DFT results

With r²SCAN, we obtain for Na2Sr2Ag15 [R-3m] a ρ_calc of 7.83 g/cm3, a ΔE vs. competing phases of 8 meV atom⁻¹, a cohesive energy of 2.70 eV atom⁻¹ and an electronic density of states at the Fermi level N(EF) of 0.28 per eV per atom. With r²SCAN, we obtain for YAlSe3 [Pm] a ρ_calc of 4.12 g/cm3, a ΔE vs. competing phases of 16 meV atom⁻¹ and a cohesive energy of 4.65 eV atom⁻¹. Calculations on BaSn2O3 [Cmcm] with r²SCAN+rVV10 yield a ρ_calc of 5.47 g/cm3, a ΔE vs. competing phases of 162 meV atom⁻¹ and a cohesive energy of 4.92 eV atom⁻¹. Calculations on KZnSb [P6_3/mmc] with r²SCAN+rVV10 yield a ρ_calc of 4.12 g/cm3, a ΔE vs. competing phases of -99 meV atom⁻¹ and a cohesive energy of 2.30 eV atom⁻¹. With rev-vdW-DF2, we obtain for HgZrS2 [P-1] a ρ_calc of 5.82 g/cm3 and an electronic density of states at the Fermi level N(EF) of 0.24 per eV per atom. Calculations on PdSe [P42/mmc] with r²SCAN yield a ρ_calc of 7.04 g/cm3, a ΔE vs. competing phases of 34 meV atom⁻¹ and a cohesive energy of 3.67 eV atom⁻¹. Measurements on PdSe (P42/m) find a density of 7.8 g/cm³. With r²SCAN, we obtain for ScRu2Al [P4/mmm] a ρ_calc of 7.73 g/cm3, a ΔE vs. competing phases of 9 meV atom⁻¹, a cohesive energy of 5.68 eV atom⁻¹ and an electronic density of states at the Fermi level N(EF) of 0.87 per eV per atom. Calculations on La3Te [Pnma] with r²SCAN yield a ρ_calc of 6.59 g/cm3, a cohesive energy of 4.41 eV atom⁻¹ and an electronic density of states at the Fermi level N(EF) of 1.18 per eV per atom. Calculations on Y3Te2 [Pnma] with r²SCAN yield a ρ_calc of 6.04 g/cm3, a ΔE vs. competing phases of -4 meV atom⁻¹, a cohesive energy of 4.63 eV atom⁻¹ and an electronic density of states at the Fermi level N(EF) of 0.38 per eV per atom. Calculations on Pd5Ga3 [Pbam] with r²SCAN yield a ρ_calc of 10.57 g/cm3, a ΔE vs. competing phases of 13 meV atom⁻¹, a cohesive energy of 4.26 eV atom⁻¹ and an electronic density of states at the Fermi level N(EF) of 0.39 per eV per atom. Calculations on Ti2N [P4/nmm] with r²SCAN yield a ρ_calc of 4.98 g/cm3, a ΔE vs. competing phases of 86 meV atom⁻¹, a cohesive energy of 6.09 eV atom⁻¹ and an electronic density of states at the Fermi level N(EF) of 0.46 per eV per atom. As measured, Ti2N (P42/mnm) has a density of 4.913 g/cm³ (X-ray density). With r²SCAN, we obtain for Ba2Zn2Ge3 [C2/m] a ρ_calc of 5.49 g/cm3, a ΔE vs. competing phases of 155 meV atom⁻¹, a cohesive energy of 3.07 eV atom⁻¹ and an electronic density of states at the Fermi level N(EF) of 0.36 per eV per atom. With r²SCAN, we obtain for GeSe2 [I-42d] a ρ_calc of 4.52 g/cm3, a ΔE vs. competing phases of 5 meV atom⁻¹ and a cohesive energy of 3.29 eV atom⁻¹. In experiments on GeSe2 (layered, α-GeS2 type, P21/c), the density is 4.39 g/cm³. In experiments on GeSe2 (phase not stated), the cohesive energy is 3.14 eV per atom (heats of formation). With r²SCAN, we obtain for CuCd4Se5 [I-4m2] a ρ_calc of 5.59 g/cm3, a ΔE vs. competing phases of 44 meV atom⁻¹, a cohesive energy of 2.69 eV atom⁻¹ and an electronic density of states at the Fermi level N(EF) of 0.27 per eV per atom. With r²SCAN, we obtain for sillenite-type Bi12O16(PO4) a ρ_calc of 8.89 g/cm3, a ΔE vs. competing phases of 19 meV atom⁻¹, a cohesive energy of 4.07 eV atom⁻¹ and an electronic density of states at the Fermi level N(EF) of 0.17 per eV per atom. Calculations on Cs4KLiGa2F12 [R-3m] with r²SCAN yield a ρ_calc of 4.47 g/cm3, a ΔE vs. competing phases of -6 meV atom⁻¹ and a cohesive energy of 4.16 eV atom⁻¹. Calculations on CuGaSeS [I2_12_12_1] with r²SCAN+rVV10 yield a ρ_calc of 5.10 g/cm3, a ΔE vs. competing phases of 8 meV atom⁻¹ and a cohesive energy of 3.86 eV atom⁻¹. Calculations on Ca5Sb2Te2 [C2/m] with r²SCAN yield a ρ_calc of 3.50 g/cm3, a ΔE vs. competing phases of 154 meV atom⁻¹ and a cohesive energy of 3.62 eV atom⁻¹. Calculations on Tm5Rh4Ge10 [P4/mbm] with r²SCAN yield a ρ_calc of 9.35 g/cm3, a ΔE vs. competing phases of -7 meV atom⁻¹ and an electronic density of states at the Fermi level N(EF) of 0.34 per eV per atom. With r²SCAN, we obtain for Sr2ZnGe2O7 [P-42_1m] a ρ_calc of 4.67 g/cm3, a ΔE vs. competing phases of -19 meV atom⁻¹ and a cohesive energy of 5.12 eV atom⁻¹. With r²SCAN+rVV10, we obtain for KBa2Bi2O7 [I4mm] a ρ_calc of 6.99 g/cm3, a ΔE vs. competing phases of 0 meV atom⁻¹, a cohesive energy of 4.51 eV atom⁻¹ and an electronic density of states at the Fermi level N(EF) of 0.11 per eV per atom. Calculations on Ba2AmTiO6 [P4/mmm] with r²SCAN yield a ρ_calc of 7.44 g/cm3, a ΔE vs. competing phases of 56 meV atom⁻¹ and a cohesive energy of 6.00 eV atom⁻¹. With r²SCAN, we obtain for GaGeO3 [P-31m] a ρ_calc of 5.05 g/cm3, a ΔE vs. competing phases of 46 meV atom⁻¹ and a cohesive energy of 4.82 eV atom⁻¹. Calculations on NbFeB [P-62m] with r²SCAN yield a ρ_calc of 7.95 g/cm3, a ΔE vs. competing phases of 60 meV atom⁻¹, a cohesive energy of 6.25 eV atom⁻¹ and an electronic density of states at the Fermi level N(EF) of 0.40 per eV per atom.